With DFT-r2SCAN, we obtain for a (331)-oriented surface of NNi2Zr4 (space group Fd-3m, No. 227) (non-spin-polarized) a surface energy of 2.14 J/m2.

Calculations on the (11-20) surface of InMo3Te3 (space group P63/m) with DFT-r2SCAN yield a surface energy of 0.13 J/m2.

Calculations on a (10-13)-oriented surface of Cu9Mg2Y (space group P6_3/mmc, No. 194) with DFT-r2SCAN yield a surface energy of 1.52 J/m2.

With DFT-r2SCAN, we obtain for a (111)-oriented surface of Cu16La7O32Y (space group C2, No. 5) (remark: may be polar) a surface energy of 1.33 J/m2.

Calculations on a (112)-oriented surface of La16OsPd15Sb32 (space group I-42m, No. 121) with r2SCAN+rVV10 yield a surface energy of 0.95 J/m2.

Calculations on the (010) surface of Pb23ZnO24 (space group Amm2) with r2SCAN+rVV10 yield a surface energy of 0.69 J/m2.

Calculations on a (10-14)-oriented surface of CO2 (space group R-3c, No. 167) with DFT-r2SCAN yield a surface energy of 0.05 J/m2.

With DFT-r2SCAN, we obtain for a (301)-oriented surface of B2Nb2Re (space group P4/mbm, No. 127) a surface energy of 3.42 J/m2.

Calculations on the (001) surface of HfSiTe (space group P4/nmm) with r2SCAN+D4 yield a surface energy of 0.17 J/m2.

Calculations on a (001)-oriented surface of ordered Mg0.2Hg0.8S (space group I-4m2, No. 119) with r2SCAN+rVV10 yield a surface energy of 0.31 J/m2.

Calculations on a (11-21)-oriented surface of BaOTeZn (space group P6_3mc, No. 186) with r2SCAN+rVV10 yield a surface energy of 0.60 J/m2.

Calculations on a (001)-oriented surface of stannite-type Cu2SiTe4Zn with DFT-r2SCAN (remark: may be polar) yield a surface energy of 0.91 J/m2.

Calculations on a (001)-oriented surface of BeCdGe2P4 (space group I-42m, No. 121) with DFT-r2SCAN yield a surface energy of 0.97 J/m2.

With DFT-r2SCAN, we obtain for a (1-10)-oriented surface of Ba2GdMoO6 (space group I4/m, No. 87) a surface energy of 0.98 J/m2.

With DFT-r2SCAN, we obtain for the (001) surface of BaPb7Zr4Ti4O24 (space group Fmm2) (remark: may be polar) a surface energy of 0.92 J/m2.

Calculations on a (010)-oriented surface of InTeTm2 (space group Cmcm, No. 63) with DFT-r2SCAN yield a surface energy of 0.39 J/m2.

With DFT-r2SCAN, we obtain for a (10-11)-oriented surface of Se3SrY2 (space group P-3m1, No. 164) a surface energy of 0.69 J/m2.

With DFT-r2SCAN, we obtain for a (10-13)-oriented surface of GeNaZn (space group P-6m2, No. 187) (remark: perhaps lowered by a distortion) a surface energy of 0.59 J/m2.

With r2SCAN+rVV10, we obtain for the (10-13) surface of Ge2Te3 (space group P-31m) a surface energy of 0.26 J/m2.

With DFT-r2SCAN, we obtain for the (11-20) surface of MgZnSeS (space group P3m1) a surface energy of 0.51 J/m2.

Calculations on a (11-20)-oriented surface of La2P3Pd6 (space group P-62m, No. 189) with DFT-PBEsol yield a surface energy of 1.29 J/m2.

With DFT-r2SCAN, we obtain for a (10-11)-oriented surface of CCuNb2S2 (space group P3m1, No. 156) a surface energy of 1.00 J/m2.

With DFT-r2SCAN, we obtain for a (112)-oriented surface of CuGeZr (space group Pnma, No. 62) a surface energy of 1.74 J/m2.

Calculations on a (112)-oriented surface of GaMg2Pt2 (space group Immm, No. 71) with DFT-r2SCAN yield a surface energy of 1.15 J/m2.